Q: What does DFT-HSE06 give for Ca2 Ga6 La1 (space group P6/mmm) (remark: doubtful: it includes the strain energy of another functional's geometry)?
A: The formation enthalpy is -0.60 eV atom⁻¹.

Task: estimate the r²SCAN+D3(BJ) result for a sheet of TaFeTe2 (space group P3m1) (1 layer).
Answer: formation enthalpy -0.12 eV atom⁻¹